Computed values

Fr2PI3Br2 (space group Cm) by BEEF-vdW -> formation energy -1.1 eV per atom
antiperovskite Sc3InN (space group Pm-3m), -1% strain applied along the [111] axis by DFT (r2SCAN) -> lattice constant a 4.445 Å, density 4.985 g/cm³, mean distance to the nearest neighbour 2.404 Å, shortest distance from Sc to its first shell of neighbours 2.223 Å, longest distance from Sc to its first shell of neighbours 2.223 Å, mean transverse strain 0.184 %; vs measured: unstrained Sc3InN (cubic, Pm-3m): a = 4.448 Å
Li4HF3 (space group Pm-3m), under +2.25% shear between [110] and [001] by DD-r²SCANH -> calculated band gap 11.5 eV
Cs2HfBr2I4 (space group C2/m) by hybrid DFT (HSE06) -> calculated smallest direct gap 3.254 eV
CuTi2As3 (space group P-4m2), on the lattice of CuHf2As3 by DFT (r2SCAN) -> mean distance to the nearest neighbour 2.666 Å, mean distance from the Ti site to its 9 nearest neighbours 2.793 Å
neodymium scandium silicide NdScSi (space group I4/mmm) by hybrid DFT (HSE06) -> magnetic moment 1.3 μB per atom
Sr6Se3TeS2 (space group C2/m) by hybrid DFT (HSE06) -> calculated smallest direct gap 2.963 eV
Sr2CoIrIn4 (space group Amm2) by r²SCAN+rVV10 -> formation energy -0.3 eV per atom